Ni$_{2}$B (No. 140), +2.4% strain applied along the [001] axis by r2SCAN (remark: without LO-TO splitting) → ω$_{max}$(Γ) 494 cm-1
GeSi$_{3}$ (No. 148), +1% (0001) biaxial strain by LAK → average DOS within approximately ±0.2 eV of the Fermi level 0.034 states/eV per atom
Zn5Sn3Se8 (R-3m) by r2SCAN → softest optical mode frequency at q = 0 (negative if unstable) -48.36 cm-1
SrMg$_{3}$La$_{2}$ (No. 123) by PBEsol → calculated VBM–CBM gap 0.0 eV
chalcopyrite AgGaTe$_{2}$, -2.25% strain applied along the [110] axis by evGW@r²SCAN → calculated VBM–CBM gap 1.3 eV; vs experimental value: unstrained AgGaTe2 (chalcopyrite, I-42d): band gap 1.31 eV (300 K, direct)
MgZrO3 (R3c) by HSE06+BSE → exciton binding energy (lowest direct state) 0.854 eV, E$_{opt}$ (first bright exciton) 5.670 eV, n$_{BSE}$(589 nm) 2.104
AuSnSb$_{2}$ (No. 65), P = 1 GPa by PBEsol → V/N 25 Å^3/atom
Ba$_{2}$SrCu$_{6}$Ga$_{3}$ (No. 12) by r2SCAN → mean bond length at the Ba site for 14-fold coordination 3.519 Å, mean bond length at the Sr site for 14-fold coordination 3.506 Å